Simulation summary

revPBE+D3(BJ) predicts that the (010) surface plane of PbGeO<sub>4</sub> in Cmmm (6.9 Å thick film) (remark: doubtful: it includes the strain energy of another functional's geometry) has a surface energy of 0.9 J/m^2.